First-principles data

amorphous InGaZnO4 with a low mass density of 4.75 g cm⁻³, O atom (neighbours Ga at 1.92 Å (which has 4 O), In at 2.19 Å (5 O), In at 2.23 Å (5 O), Zn at 2.23 Å (4 O); 3.85 Å from the defect) at an O vacancy (charge 0; the missing O was bonded to 2 Ga and 1 Zn; nearest metals Ga at 2.1 Å, Ga at 2.4 Å, Zn at 2.6 Å, In at 3.6 Å and In at 3.6 Å) by r²SCAN (remark: such values missed their lab check; a learned potential made the glass) -> electric quadrupole coupling constant C_Q of the O-17 nucleus 3.89 MHz, quadrupolar asymmetry parameter ηQ 0.50